Simulation summary

With r2SCAN, we obtain for an interfacial Ge dangling bond (Si₂Ge back-bonds) at SiO$_{2}$ on unstrained Si$_{0.5}$Ge$_{0.5}$(001) (0.5 Å into the Si0.5Ge0.5 from interface 2, total charge +1, reaction: Ge-H + H in a bond of the channel → bare Ge + H2) (remark: one path at one site in one model; the same calculation in HSE06 missed its lab check) an activation energy of the reverse reaction of 0.57 eV.
With HSE06-D3(BJ)//r²SCAN+rVV10, we obtain for the ligand transfer F* + CCl4 → Cl* + CFCl3, which hands Cl to a top Al atom (originally bonded to 6 F) on alpha-AlF$_{3}$ (01$\bar{1}$2), 6-fold coordinated site (1.92 nm² cell) (remark: r2SCAN+rVV10 missed its lab check on barriers; a higher saddle may lie on the way; the barrier may be largely the molecule's release from another site; the saddle may be that of another motion) a transition-state energy relative to the adsorbed products of 0.78 eV.